First-principles data

Task: estimate the RPBE result for a single W adatom on the Mo(211) surface (remark: the same calculation in r2SCAN+rVV10 missed its lab check on barriers; the adatom is metastable, as it's lower once it enters or rearranges the surface).
Answer: hopping barrier along the easiest diffusion direction 0.638 eV, ΔE_hop, second easiest direction 2.451 eV and energy barrier for the exchange mechanism with a surface atom 1.115 eV

Q: What does RPBE give for a single Bi adatom on the Pt(100) surface (remark: the same calculation in r2SCAN+rVV10 missed its lab check on barriers)?
A: The hopping barrier along the easiest diffusion direction is 0.945 eV.

Task: estimate the r2SCAN+rVV10 result for a single Mn adatom on Cu(111) with both in-plane lattice constants reduced by 3% (remark: not checked against measurements).
Answer: hopping barrier along the easiest diffusion direction 0.023 eV

Q: What does PBEsol give for a single Re adatom on the Ir(111) surface (remark: the same calculation in r2SCAN+rVV10 missed its lab check on barriers)?
A: The hopping barrier along the easiest diffusion direction is 0.736 eV.

Q: What does r2SCAN+rVV10 give for an isolated W adatom on 2 ML of pseudomorphic Cu on Ru(0001) (remark: not checked against measurements; the adatom is metastable, as it's lower once it enters or rearranges the surface; it's partly embedded in the top layer; functionals disagree on its spin; the added element's arrangement is assumed)?
A: The hopping barrier along the easiest diffusion direction is 0.349 eV and the energy barrier for the exchange mechanism with a surface atom is 0.180 eV.

Task: estimate the PBEsol result for a single Ta adatom on the Rh(110) surface (remark: the same calculation in r2SCAN+rVV10 missed its lab check on barriers; the adatom is metastable, as it's lower once it enters or rearranges the surface).
Answer: hopping barrier along the easiest diffusion direction 0.358 eV, ΔE_hop, second easiest direction 2.183 eV and energy barrier for the exchange mechanism with a surface atom 0.390 eV

Task: estimate the r2SCAN+rVV10 result for a single C adatom on the Hf(0001) surface (remark: this method missed its lab check on barriers; the adatom is metastable, as it's lower once it enters or rearranges the surface; it may sink or react before it hops; the program warned about an electronic state; the slab's magnetism may be an artefact).
Answer: hopping barrier along the easiest diffusion direction 0.999 eV

Task: estimate the PBEsol result for a single C adatom on uncoated InAs(110) (remark: the same calculation in r2SCAN+rVV10 missed its lab check on barriers; the adatom is metastable, as it's lower once it enters or rearranges the surface; it may sink or react before it hops; assumes that the spin changes freely along the path).
Answer: hopping barrier along the easiest diffusion direction 0.947 eV and ΔE_hop, second easiest direction 1.822 eV

Task: estimate the rev-vdW-DF2 result for a single Sn adatom on uncoated AlN(10-10) (remark: the same calculation in r2SCAN+rVV10 missed its lab check on barriers; assumes that the spin changes freely along the path).
Answer: hopping barrier along the easiest diffusion direction 0.245 eV and ΔE_hop, second easiest direction 1.422 eV

Task: estimate the PBEsol result for a lone Cu adatom on the Cr-alloyed Ta(110) surface, with Cr in 25% of top-layer sites (remark: not checked against measurements; the search for paths was incomplete; a saddle lies slightly off the traced path; the added element's arrangement is assumed).
Answer: hopping barrier along the easiest diffusion direction 0.619 eV and energy barrier for the exchange mechanism with a surface atom 1.128 eV

Q: What does RPBE give for a lone Cu adatom on the Mg-alloyed Al(111) surface, with Mg in 25% of top-layer sites (remark: not checked against measurements; the added element's arrangement is assumed)?
A: The hopping barrier along the easiest diffusion direction is 0.534 eV and the energy barrier for the exchange mechanism with a surface atom is 0.301 eV.

Q: What does r2SCAN+rVV10 give for a single Ni adatom on Ag(111) under 3% of biaxial tension (remark: not checked against measurements)?
A: The hopping barrier along the easiest diffusion direction is 0.068 eV.